DFT results

α-cristobalite SiO2(101) with a single-silanol surface concentration of 4.9 × 10¹⁴ cm⁻², reaction O-H* + SiH2I2 → O-SiHI2* + H2 (first ligand exchange), in-plane supercell area of 1.63 nm²
functional: r2SCAN+rVV10
zero-point energy correction to the activation barrier from the adsorbed state: -0.08 eV
zero-point energy correction to the transition-state energy relative to the separated reactants: -0.07 eV
vibrational zero-point contribution to the adsorption energy ΔE_ads in the pre-reaction complex: 0.01 eV
ZPE correction to the reaction energy from separated reactants to separated products: -0.19 eV